Formula, Method, Remark, k_AF (T = 300 K) [W/(m·K)], Coefficient of thermal diffusivity at 300 K [mm²/s]
melt-quenched amorphous Se₀.₈₇As₀.₀₈S₀.₀₅, r²SCAN+rVV10, a learned potential made the glass; this method failed its lab check; its conductivities tend to be low, 0.135, 0.105
amorphous Ge32Te40Se28, r²SCAN+rVV10, a learned potential made the glass; this method failed its lab check; its conductivities tend to be low, 0.132, 0.108
melt-quenched amorphous aluminum yttrium silicon oxynitride (Al₀.₃₈Y₀.₃₂Si₀.₃O₁.₃₄₈N₀.₂₀₁), r²SCAN+rVV10, a learned potential made the glass; this method failed its lab check; its conductivities tend to be low, 0.920, 0.419
melt-quenched amorphous Al₀.₇₂Sr₀.₂₈O₁.₃₆, r²SCAN+rVV10, a learned potential made the glass; this method failed its lab check; its conductivities tend to be low, 0.929, 0.428
melt-quenched amorphous Nb₀.₆₃Si₀.₂₄La₀.₁₃O₂.₂₅, r²SCAN+rVV10, a learned potential made the glass; this method failed its lab check; its conductivities tend to be low, 0.658, 0.330
melt-quenched amorphous Zn₀.₇₈Ga₀.₁₂Al₀.₁O₁.₁₁, r²SCAN+rVV10, a learned potential made the glass; this method failed its lab check; its conductivities tend to be low, 0.756, 0.284
melt-quenched amorphous Pb₀.₄₆Bi₀.₃₉W₀.₁₅O₁.₄₉, r²SCAN+rVV10, a learned potential made the glass; this method failed its lab check; its conductivities tend to be low, 0.367, 0.196
melt-quenched amorphous Hf₀.₉₃La₀.₀₇O₁.₉₆, r²SCAN+rVV10, a learned potential made the glass; this method failed its lab check; its conductivities tend to be low, 0.850, 0.339